* LaNiGa3 (space group I4mm), Al on the Ga site (6-fold site), sublattice concentration 1/15: r2SCAN+SOC mean density of states in a window of roughly ±0.4 eV centred on EF 0.471 states/eV per atom
* Ba2Pt8As (space group Cm), La on the Ba site, sublattice concentration 1/6: mBEEF mean density of states in a window of roughly ±0.4 eV centred on EF 0.480 states/eV per atom
* Y6Te3Se2 (space group C2/m): PBEsol mean density of states in a window of roughly ±0.4 eV centred on EF 0.610 states/eV per atom
* MgGa3 (space group I4/mmm): r2SCAN+SOC mean density of states in a window of roughly ±0.4 eV centred on EF 0.334 states/eV per atom
* gupeiite (Fe3Si), Al on the Fe site (next to 8 Fe), sublattice concentration 1/24: r²SCAN mean density of states in a window of roughly ±0.4 eV centred on EF 0.793 states/eV per atom, spin polarization near the Fermi level -45.54 %, net magnetic moment of the simulation cell (spin only) 49.37 μB, maximum spin magnetic moment on a single atom 2.689 μB
* La9Ru4In5 (space group I4/mmm), neutral interstitial Ru, cell size N_atoms = 36: r2SCAN+SOC mean density of states in a window of roughly ±0.4 eV centred on EF 0.657 states/eV per atom
* CoNiSi (space group Pnma), Mo substituting for Co, 25% Mo: r2SCAN+rVV10 mean density of states in a window of roughly ±0.4 eV centred on EF 0.510 states/eV per atom, spin polarization near the Fermi level -40.25 %, net magnetic moment of the simulation cell (spin only) 4.46 μB, maximum spin magnetic moment on a single atom 1.473 μB
* Ca2ScAg3 (space group P4/mmm): LDA mean density of states in a window of roughly ±0.4 eV centred on EF 0.753 states/eV per atom
* Ca3BiO6 (space group R-3): vdW-DF3-opt2 mean density of states in a window of roughly ±0.4 eV centred on EF 0.995 states/eV per atom
* ScFe4Si2 (space group P4_2/mnm), neutral Fe-on-Si antisite defect, cell size N_atoms = 28: HSE06 mean density of states in a window of roughly ±0.4 eV centred on EF 0.412 states/eV per atom, spin polarization near the Fermi level -17.04 %, net magnetic moment of the simulation cell (spin only) 42.16 μB, maximum spin magnetic moment on a single atom 2.838 μB
* V5RuGa2 (space group P-4m2), neutral Ga-on-vanadium antisite defect (site 1 of 2), cell size N_atoms = 32: HISS mean density of states in a window of roughly ±0.4 eV centred on EF 0.450 states/eV per atom
* CaMg6In4 (space group P-6m2), neutral In vacancy (6-fold site), cell size N_atoms = 33: LDA mean density of states in a window of roughly ±0.4 eV centred on EF 0.364 states/eV per atom
* Nb10Si6C (space group P-31m), neutral interstitial C, cell size N_atoms = 34: r2SCAN+SOC mean density of states in a window of roughly ±0.4 eV centred on EF 0.461 states/eV per atom
* Mn2PtAl3 (space group P4/mmm): HSE06 mean density of states in a window of roughly ±0.4 eV centred on EF 0.298 states/eV per atom, spin polarization near the Fermi level -22.67 %, maximum spin magnetic moment on a single atom 3.403 μB
* Mg4Au2Ag3 (space group P-3m1): rev-vdW-DF2 mean density of states in a window of roughly ±0.4 eV centred on EF 0.258 states/eV per atom
* Ti4Nb4Mo4CoCu3 (space group P-43m): AM05 mean density of states in a window of roughly ±0.4 eV centred on EF 0.905 states/eV per atom, spin polarization near the Fermi level -0.77 %, maximum spin magnetic moment on a single atom 0.638 μB